Calculated properties

We ran DFT (r2SCAN) on Hf5ZrC (Cm) and found that its mean Hf NN distance is 2.256 Å and its mean Zr NN distance is 2.290 Å.